{"formula": "otherwise H-terminated Si(001)-(2×1) with rebonded SB steps", "case": "reaction SiCl2(g) → SiCl2* (addition to dangling bonds; the Si atom bridges the two sites) at the two atoms of the upper terrace's last dimer (bare Si and bare Si), 4.73 nm² slab cell", "xc": "r2SCAN+rVV10", "zero-point correction to the reaction energy (from the separated reactants to the product) [eV]": 0.06}